Simulation summary

Crystal  Theory  Energy from the start [eV]
SiC: 4H-SiC with 3 C, 1 P and 1 H added, and 1 Si removed, in charge state +1, structure edd23c  Ours   (PBEsol)  0.51
Si: the Si(001) surface with 1 B, 1 Cl and 4 H added, structure 9fb676  Ours   (PBEsol)  -3.40
HfO2: monoclinic HfO2 with 1 Al and 1 N added, and 1 Hf and 2 O removed, in charge state −2, structure d482d9  Ours   (PBEsol)  -0.23